{"compound": "interstitial H near the interface of monoclinic ZrO2(001) on amorphous SiO2", "system": "4.7 Å into the monoclinic ZrO2 from interface 1, bonded to 1 O at charge +1, bonded to 3 Zr at charge -1", "method": "r2SCAN", "remark": "one site in one model; the same calculation in HSE06 missed its lab check", "transition level above valence band of monoclinic ZrO2 (+1/-1) [eV]": 3.20}